Relaxed structures from a DFT study of these cases:
- solid Fe(C17H29)(C17H23) (C17H29 has SMILES CC(C)(C)c1cc(C(C)(C)C)[c-](C(C)(C)C)c1, C17H23 has SMILES CC(C)(C)c1c[c-](C(C)(C)C)c2ccccc12); molecular crystal
- gaseous Fe(C17H29)(C17H23) (C17H29 has SMILES CC(C)(C)c1cc(C(C)(C)C)[c-](C(C)(C)C)c1, C17H23 has SMILES CC(C)(C)c1c[c-](C(C)(C)C)c2ccccc12)

They can include metastable forms, forms that only their symmetry keeps from distorting, and reference structures, such as a clean host or a free molecule. Many lattices were held, and may come from another functional.

The crystal (Fe(C17H29)(C17H23)), relaxed in rev-vdW-DF2 with the lattice free:
{"group": "P2_1/c", "cell": {"a": 12.507, "b": 15.102, "c": 18.679, "beta": 125.18}, "sites": [["C", "4e", 0.0011, 0.6562, 0.7169], ["C", "4e", 0.0182, 0.657, 0.0434], ["C", "4e", 0.0406, 0.092, 0.739], ["C", "4e", 0.0576, 0.1248, 0.8771], ["C", "4e", 0.0639, 0.2454, 0.7895], ["C", "4e", 0.1271, 0.6431, 0.5491], ["C", "4e", 0.1446, 0.5579, 0.5319], ["C", "4e", 0.1511, 0.6665, 0.7743], ["C", "4e", 0.162, 0.0447, 0.2305], ["C", "4e", 0.1659, 0.6388, 0.1027], ["C", "4e", 0.1885, 0.5648, 0.1666], ["C", "4e", 0.208, 0.6056, 0.044], ["C", "4e", 0.2097, 0.7486, 0.3108], ["C", "4e", 0.2331, 0.6892, 0.6229], ["C", "4e", 0.2452, 0.0326, 0.3901], ["C", "4e", 0.2507, 0.7195, 0.1516], ["C", "4e", 0.2582, 0.6018, 0.8174], ["C", "4e", 0.2625, 0.5, 0.8187], ["C", "4e", 0.2659, 0.5129, 0.5877], ["C", "4e", 0.3316, 0.2178, 0.1517], ["C", "4e", 0.3464, 0.7424, 0.8775], ["C", "4e", 0.3504, 0.1209, 0.631], ["C", "4e", 0.3539, 0.1749, 0.7593], ["C", "4e", 0.3577, 0.643, 0.68], ["C", "4e", 0.3698, 0.6721, 0.4969], ["C", "4e", 0.3698, 0.5535, 0.6608], ["C", "4e", 0.3748, 0.6505, 0.88], ["C", "4e", 0.3861, 0.7112, 0.2227], ["C", "4e", 0.398, 0.0333, 0.3465], ["C", "4e", 0.3985, 0.1951, 0.6991], ["C", "4e", 0.4286, 0.2209, 0.9882], ["C", "4e", 0.431, 0.688, 0.446], ["C", "4e", 0.4331, 0.5994, 0.4065], ["C", "4e", 0.4531, 0.7058, 0.7431], ["Fe", "4e", 0.2986, 0.6998, 0.7566], ["H", "4e", 0.0024, 0.6117, 0.8294], ["H", "4e", 0.0038, 0.0686, 0.8787], ["H", "4e", 0.01, 0.1971, 0.5141], ["H", "4e", 0.0123, 0.0233, 0.7389], ["H", "4e", 0.0164, 0.1901, 0.421], ["H", "4e", 0.0334, 0.6757, 0.5039], ["H", "4e", 0.034, 0.2312, 0.2245], ["H", "4e", 0.0343, 0.0934, 0.4813], ["H", "4e", 0.0408, 0.2024, 0.3197], ["H", "4e", 0.0552, 0.1781, 0.9161], ["H", "4e", 0.0606, 0.0363, 0.2095], ["H", "4e", 0.0642, 0.5242, 0.4739], ["H", "4e", 0.1325, 0.5053, 0.1297], ["H", "4e", 0.148, 0.0932, 0.775], ["H", "4e", 0.1495, 0.0152, 0.3759], ["H", "4e", 0.1508, 0.5467, 0.0064], ["H", "4e", 0.1554, 0.5857, 0.2073], ["H", "4e", 0.1568, 0.6862, 0.2932], ["H", "4e", 0.1607, 0.1049, 0.9091], ["H", "4e", 0.1704, 0.0188, 0.1788], ["H", "4e", 0.171, 0.237, 0.8305], ["H", "4e", 0.1813, 0.1165, 0.2362], ["H", "4e", 0.1923, 0.6573, 0.997], ["H", "4e", 0.2247, 0.2273, 0.108], ["H", "4e", 0.2447, 0.1107, 0.5977], ["H", "4e", 0.2461, 0.1744, 0.7202], ["H", "4e", 0.2555, 0.1053, 0.3963], ["H", "4e", 0.2693, 0.6462, 0.4537], ["H", "4e", 0.2759, 0.0545, 0.0709], ["H", "4e", 0.292, 0.5455, 0.2105], ["H", "4e", 0.3125, 0.5875, 0.0835], ["H", "4e", 0.3208, 0.0031, 0.454], ["H", "4e", 0.3336, 0.5732, 0.36], ["H", "4e", 0.3513, 0.1648, 0.1983], ["H", "4e", 0.3644, 0.1951, 0.1113], ["H", "4e", 0.366, 0.7341, 0.5266], ["H", "4e", 0.3672, 0.1376, 0.5809], ["H", "4e", 0.3707, 0.1687, 0.9393], ["H", "4e", 0.3792, 0.2382, 0.0194], ["H", "4e", 0.3894, 0.1102, 0.7921], ["H", "4e", 0.3901, 0.226, 0.8104], ["H", "4e", 0.3979, 0.1063, 0.3455], ["H", "4e", 0.3997, 0.0576, 0.6608], ["H", "4e", 0.4206, 0.0095, 0.301], ["H", "4e", 0.4274, 0.2202, 0.4528], ["H", "4e", 0.428, 0.6236, 0.5497], ["H", "4e", 0.4325, 0.6493, 0.2558], ["H", "4e", 0.4635, 0.519, 0.7013], ["H", "4e", 0.4711, 0.6212, 0.9239], ["H", "4e", 0.4771, 0.0126, 0.4133], ["H", "4e", 0.4802, 0.6058, 0.372], ["H", "4e", 0.489, 0.5501, 0.459]]}

A free molecule (34 C, 1 Fe and 52 H atoms), relaxed in rev-vdW-DF2:
87
pbc="F F F"
H -2.991 1.843 3.617
H -3.963 -0.401 3.137
H -1.567 2.981 1.991
H -3.513 -1.539 1.005
H 0.78 -0.062 -3.655
H 2.394 -0.384 -4.334
H 2.193 0.838 -3.055
H 4.083 -0.434 -1.87
H 4.092 -1.725 -3.105
H 3.846 -2.131 -1.381
H 1.837 -3.401 -2.181
H 1.95 -2.804 -3.854
H 0.449 -2.573 -2.927
H -1.009 4.409 0.714
H 0.276 5.082 -0.301
H 0.612 3.662 0.715
H -2.067 3.336 -2.688
H -1.565 4.933 -2.064
H -2.653 3.895 -1.1
H 1.518 2.818 -1.636
H 0.82 4.245 -2.444
H 0.375 2.612 -2.986
H -4.546 -1.201 -0.943
H -4.64 -1.81 -2.616
H -4.321 -0.08 -2.306
H -1.283 -3.08 -1.525
H -2.934 -3.537 -2.019
H -2.629 -2.915 -0.38
H -2.442 -0.37 -3.901
H -2.608 -2.139 -4.006
H -1.052 -1.421 -3.531
H 0.677 -0.748 4.161
H -0.49 -2.057 4.384
H -0.923 -0.656 3.374
H -1.004 -3.656 2.85
H -0.364 -3.747 1.201
H -1.564 -2.493 1.621
H 2.494 -2.371 3.168
H 1.969 -3.575 1.972
H 1.347 -3.648 3.643
H 2.441 2.737 0.831
H 3.872 1.691 1.042
H 3.387 2.818 2.331
H 1.599 2.324 3.91
H 0.325 1.145 3.506
H 0.572 2.557 2.476
H 3.801 -0.327 2.547
H 2.555 -0.424 3.816
H 3.659 0.962 3.773
H -0.858 0.875 -2.712
H 0.476 -2.727 -0.333
H 2.424 1.132 -0.631
C -2.758 1.353 2.669
C -3.313 0.07 2.396
C -1.95 1.99 1.759
C -3.049 -0.573 1.212
C 1.847 -0.145 -3.407
C 3.623 -1.39 -2.165
C 1.545 -2.579 -2.854
C -0.149 4.141 0.085
C -1.786 3.891 -1.779
C 0.605 3.221 -2.099
C -4.118 -1.103 -1.951
C -2.345 -2.81 -1.436
C -2.142 -1.321 -3.434
C -0.1 -1.331 3.652
C -0.691 -3.049 1.986
C 1.638 -2.965 2.827
C 3.005 2.134 1.557
C 1.09 1.802 3.081
C 3.086 0.261 3.145
C 2.095 -1.236 -2.355
C -0.558 3.246 -1.094
C -2.597 -1.389 -1.967
C 0.43 -2.085 2.425
C 2.128 1.055 2.228
C -1.192 0.807 -1.681
C 0.887 -1.757 -0.071
C 1.902 0.272 -0.223
C -1.665 1.377 0.499
C -2.23 0.059 0.227
C 1.539 -0.88 -0.985
C -0.985 1.833 -0.699
C -1.922 -0.299 -1.139
C 0.869 -1.195 1.252
C 1.545 0.105 1.162
Fe -0.121 0.034 -0.123
